{"formula": "BeCN2", "sg": "I-42d, tetragonal", "case": "(110)-oriented surface, t_film = 13.6 Å", "xc": "DFT-LDA", "remark": "doubtful: it includes the strain energy of another functional's geometry", "surface energy per unit area [J/m²]": 0.6}